DFT results

BaCaAuAs2 (Cmc21), no spin; r²SCAN; energy of formation: -1.0 eV/atom
Sr3Al2As4 (C2/c); r²SCAN; energy of formation: -1.2 eV/atom
Be₄BC₂N (R3̄m); r²SCAN; energy of formation: -0.3 eV/atom
DyFe₆Ga₆ (Immm); r²SCAN; energy of formation: -0.3 eV/atom
Zr3N (P-31m); r²SCAN; energy of formation: -1.0 eV/atom
La₂VTe₅ (P1); r2SCAN+rVV10; energy of formation: -1.4 eV/atom
SnMo₂O₅ (P2₁/c); r2SCAN+rVV10; energy of formation: -2.0 eV/atom
La₂CoSb₃ (P1̄); r2SCAN+rVV10; energy of formation: -0.8 eV/atom
Ba₂Fe₂Zn₂GeAs₃ (Pm); r²SCAN; energy of formation: -0.6 eV/atom
MgIn₂Sb₂ (R3̄m); r2SCAN+rVV10; energy of formation: -0.2 eV/atom
WNiBe (Pnma); r²SCAN; energy of formation: -0.2 eV/atom
Ag₂Bi₄Se₇ (P3̄m1); r2SCAN+D4; energy of formation: -0.3 eV/atom